tetragonal calcium titanate was studied in PBE, where its computed E$_g$ (direct) equals 2.313 eV. Experiment gives CaTiO3 (orthorhombic perovskite, Pnma) a smallest direct gap of 3.5 eV (Gamma-Gamma, approximate). CoNiAl2 (space group R3m) was studied in PBEsol, where its Drude plasma frequency for light polarized along c equals 4.775 eV, its orientationally averaged ρλ figure of merit equals 8.999 10⁻¹⁶ Ω m², its (ρλ)_ab equals 8.123 10⁻¹⁶ Ω m² and its ρλ along the c-axis equals 11.47 10⁻¹⁶ Ω m². Sc$_5$Ni$_4$Ge$_2$Si$_4$ (space group Immm, #71) was studied in PBE, where its maximum atom-resolved spin moment equals 0.000 μB. Cr$_2$VWMn$_4$ (space group R$\bar{3}$m, #166) was studied in PBEsol, where its a-axis length equals 4.021 Å, its cell length c equals 19.76 Å, its crystal density equals 10.05 g/cm3, its avg. NN distance r$_{NN}$ equals 2.408 Å, its shortest V–neighbor distance in the first coordination shell equals 2.395 Å and its maximum first-shell bond length around vanadium equals 2.446 Å. Within PBEsol, Zr$_3$Si$_5$C$_4$Ge$_4$ (space group Pm, #6) is found to have a crystal density of 5.255 g/cm3, an avg. NN distance r$_{NN}$ of 2.123 Å, an a-axis length of 5.107 Å, a lattice parameter b of 3.165 Å, a cell length c of 14.75 Å and a cell angle beta (conventional cell) of 94.20 degrees. Within PBEsol, zirconium dialuminide (space group Fd$\bar{3}$m, #227) is found to have a mean atomic volume of 17.3 A^3/atom. Within r2SCAN, IrPdSi$_2$ (space group Pmm2, #25) is found to have a formation energy per atom of -0.49 eV atom⁻¹. BaSrHf2O6 (space group Fm-3m, no. 225) was studied in PBEsol, where its mean atomic volume equals 14.1 A^3/atom.